First-principles data

LAK run on ZrAl3-type Pd3Tl (#139), relaxed using the r2SCAN functional finished: average carrier speed at the Fermi level = 6.08 ×10⁵ m/s
HSE06 run on hafnium molybdenum germanide HfMoGe (#62), relaxed using the r2SCAN functional, b the shortest axis and c the longest finished: average carrier speed at the Fermi level = 5.18 ×10⁵ m/s
PBEsol run on YNi4B (P6/mmm), r2SCAN structure finished: average carrier speed at the Fermi level = 4.10 ×10⁵ m/s
HSE06 run on Lu-Ni-Al compound LuNiAl (#189), relaxed using the r2SCAN functional finished: average carrier speed at the Fermi level = 6.04 ×10⁵ m/s
HSE06 run on Ca7Ni4Sn13 (P4/m), r2SCAN structure finished: average carrier speed at the Fermi level = 4.84 ×10⁵ m/s
r2SCAN run on B2 MgTl (#221), relaxed using the r2SCAN functional finished: average carrier speed at the Fermi level = 15.7 ×10⁵ m/s
PBEsol run on Lu-Pt compound LuPt (#62), r2SCAN-relaxed structure, b < c < a finished: average carrier speed at the Fermi level = 5.37 ×10⁵ m/s
r2SCAN run on PtSbS (#198), relaxed using the r2SCAN functional finished: average carrier speed at the Fermi level = 3.96 ×10⁵ m/s
HSE06 run on calcium ruthenium arsenide CaRu2As2 (#139), relaxed using the r2SCAN functional finished: average carrier speed at the Fermi level = 7.54 ×10⁵ m/s
r2SCAN run on lutetium cobalt germanide LuCoGe2 (#63), r2SCAN cell and atomic positions, with b > c > a finished: average carrier speed at the Fermi level = 6.32 ×10⁵ m/s
HSE06 run on CaCu5-type YCu5, relaxed using the r2SCAN functional finished: average carrier speed at the Fermi level = 8.69 ×10⁵ m/s
r2SCAN run on Au-Ga compound AuGa2 (#225), relaxed using the r2SCAN functional finished: average carrier speed at the Fermi level = 12.8 ×10⁵ m/s
HSE06 run on D024 HfPt3, relaxed using the r2SCAN functional finished: average carrier speed at the Fermi level = 6.62 ×10⁵ m/s
HSE06 run on Li-Au-Ga compound Li2AuGa (#216), relaxed using the r2SCAN functional finished: average carrier speed at the Fermi level = 12.5 ×10⁵ m/s
r²SCAN+SOC run on Nb-Ga compound Nb5Ga4 (#193), relaxed using the r2SCAN functional finished: average carrier speed at the Fermi level = 3.48 ×10⁵ m/s
PBEsol run on Hf-Be compound Hf2Be17 (#166), relaxed using the r2SCAN functional finished: average carrier speed at the Fermi level = 6.28 ×10⁵ m/s
HSE06 run on Chevrel-type CdMo6S8, relaxed using the r2SCAN functional finished: average carrier speed at the Fermi level = 2.33 ×10⁵ m/s
LAK run on Hf-Ni compound Hf2Ni (#140), relaxed using the r2SCAN functional finished: average carrier speed at the Fermi level = 2.59 ×10⁵ m/s
HSE06 run on Sr-Pt-In compound SrPtIn4 (#63), r2SCAN cell and atomic positions, with b > c > a finished: average carrier speed at the Fermi level = 9.52 ×10⁵ m/s
PBEsol run on calcium nickel germanide CaNiGe (#129), relaxed using the r2SCAN functional finished: average carrier speed at the Fermi level = 4.29 ×10⁵ m/s
HSE06 run on hafnium iridium boride HfIr3B4 (#176), relaxed using the r2SCAN functional finished: average carrier speed at the Fermi level = 3.92 ×10⁵ m/s
LAK run on barium palladium arsenide BaPdAs2 (#63), relaxed using the r2SCAN functional, c the shortest axis and b the longest finished: average carrier speed at the Fermi level = 7.03 ×10⁵ m/s
HSE06 run on B1 yttrium phosphide, relaxed using the r2SCAN functional (remark: its Fermi surface is small, so slight doping could change this greatly) finished: average carrier speed at the Fermi level = 5.66 ×10⁵ m/s
PBEsol run on Ca-Ni-In compound CaNiIn2 (#63), r2SCAN cell and atomic positions, with b > c > a finished: average carrier speed at the Fermi level = 6.16 ×10⁵ m/s